First-principles data

crystal & symmetry & system & method & remark & vacuum work function [eV] \\
\hline
palladium germanide Pd$_{2}$Ge$_{3}$ & Pnma & (001) surface plane, 12.6 Å thick film & r²SCAN+SOC & - & 4.60 \\
intermetallic Ru$_{5}$Pt & P-6m2 & (11-20) surface plane, 4.1 Å thick film & DFT-PBEsol & - & 4.72 \\
strontium platinum tin arsenide SrPt$_{2}$SnAs & P2$_{1}$/m & (010) surface plane, 8.9 Å thick film & DFT-PBEsol & - & 4.05 \\
titanium ruthenium oxide TiRuO$_{4}$ & P2$_{1}$/c & (001) surface plane, 4.9 Å thick film & DFT-PBEsol & - & 5.65 \\
intermetallic Pd$_{8}$Al & I4/mmm & (001) surface plane, 5.8 Å thick film & vdW-DF & doubtful & 4.90 \\
Ag9Cu & Pmmm & (110) surface, 6.9 Å film & DFT-HSE06 & doubtful & 4.44 \\
intermetallic IrCo$_{2}$ & C2/m & (001) surface plane, 11.6 Å thick film & DFT-PBEsol & - & 5.35 \\
intermetallic NiCuAl$_{2}$ & Fm-3m & (110) surface plane, 6.2 Å thick film & DFT-r2SCAN & - & 4.76 \\
potassium iridium selenide KIrSe$_{2}$ & R-3m & (11-20) surface plane, 5.8 Å thick film & TASK & - & 3.10 \\
SrHfB2C2 & P-3m1 & (11-20) surface, 7.4 Å film & DFT-r2SCAN & - & 2.37 \\
intermetallic TiMoAl$_{2}$ & Imm2 & (010) surface plane, 6.3 Å thick film & DFT-HSE06 & - & 4.31 \\
intermetallic W$_{3}$Mo$_{2}$Ni & Amm2 & (010) surface plane, 9.7 Å thick film & DFT (LDA) & - & 3.92 \\